DFT results

When a-Ti-La-O (cation ratio Ti:La = 75:25) is calculated with r2SCAN+rVV10 (remark: a learned potential made the glass), the κ$_{min}$ (Cahill-Pohl, 300 K) is 1.0 W m⁻¹ K⁻¹, the Cahill minimum lattice thermal conductivity κ$_{min}$ at high temperature is 1.2 W m⁻¹ K⁻¹, the v$_L$ is 5.52 km/s and the transverse sound speed c$_T$ is 2.83 km/s.
We ran r2SCAN+rVV10 on a-Si-Ti-Al-O (cation ratio Si:Ti:Al = 70:21:9) (remark: a learned potential made the glass; this method failed its lab check; its conductivities tend to be low) and found that its Allen–Feldman κ at 600 K is 1.06 W m⁻¹ K⁻¹.
We ran r2SCAN+rVV10 on amorphous germanium-silicon-antimony-tellurium (28 at.% Ge, 6 at.% Si, 7 at.% Sb and 59 at.% Te) (remark: a learned potential made the glass; this method failed its lab check; its conductivities tend to be low) and found that its Allen–Feldman κ at 100 K is 0.133 W m⁻¹ K⁻¹, its Allen–Feldman κ at 150 K is 0.138 W m⁻¹ K⁻¹, its Allen–Feldman κ at 200 K is 0.140 W m⁻¹ K⁻¹, its Allen–Feldman κ at 250 K is 0.141 W m⁻¹ K⁻¹, its Allen–Feldman κ at 400 K is 0.142 W m⁻¹ K⁻¹ and its Allen–Feldman κ at 500 K is 0.143 W m⁻¹ K⁻¹.
We ran r2SCAN+rVV10 on amorphous Ge36As20Se44 (remark: a learned potential made the glass) and found that its harmonic phonon specific heat at 500 K is 0.322 J/(g K) and its harmonic phonon specific heat at 600 K is 0.324 J/(g K).
When amorphous Si54Mg40B6 oxynitride with 35% N is calculated with r2SCAN+rVV10 (remark: a learned potential made the glass), the mean Born effective charge (BEC) on boron atoms is 2.01 e, the mean Born effective charge (BEC) on magnesium atoms is 2.07 e, the mean Born effective charge (BEC) on nitrogen atoms is -2.15 e, the mean Born effective charge (BEC) on oxygen atoms is -1.84 e and the mean Born effective charge (BEC) on silicon atoms is 3.06 e.
We ran r2SCAN+rVV10 on a-Si:H (24 at.% H, ρ = 2.240 g/cm³) (remark: a learned potential made the glass) and found that its harmonic phonon specific heat at 500 K is 0.955 J/(g K) and its harmonic phonon specific heat at 600 K is 0.995 J/(g K).
When amorphous B-doped SiO$_2$ (15 cation % B) is calculated with r2SCAN+rVV10 (remark: a learned potential made the glass), the mean Born effective charge (BEC) on boron atoms is 2.19 e, the mean Born effective charge (BEC) on oxygen atoms is -1.58 e and the mean Born effective charge (BEC) on silicon atoms is 3.19 e.
We ran HSE06 on a substitutional P impurity at the Si site (P$_{Si}$) in a-Hf$_2$Si$_2$N$_2$O$_5$ (remark: this method failed its lab check in oxides; a learned potential made the glass; the carrier often lies away from the defect) and found that its σ[ε(+1/0)] over sites, level referenced to the VBM is 0.29 eV and its σ[ε(0/-1)] over sites, level referenced to the VBM is 0.24 eV.